When HfSn4O10 (Cmmm) is calculated with r²SCAN, the atomic volume is 12.2 Å³ per atom. When the (100) surface of Na4TiTeSe3 (Pnma) is calculated with r2SCAN+rVV10, the VBM depth below vacuum is 4.46 eV.